* hexagonal Ni-Au-Sn compound NiAuSn (space group P6_3/mmc), (11-23) slab, non-spin-polarized: r2SCAN (remark: perhaps lowered by a distortion) surface energy 0.00 J/m2
* monoclinic Ag2HgSiSeS3 (space group Cm): r2SCAN bulk modulus 54 GPa
* A15 V3Ir (space group Pm-3n), (321) surface: r2SCAN work function 4.18 eV
* tetragonal Mg4TeSe2S (space group I-42m), (1 0 1) slab: r2SCAN surface energy 0.64 J/m2